crystal & system & method & volume per atom [Å³ per atom] \\
\hline
Ti$_5$Al$_2$C$_3$ MAX phase & +2% isotropic strain within the (0001) plane & MACE-MPA-0 (machine-learned potential) & 13.5 \\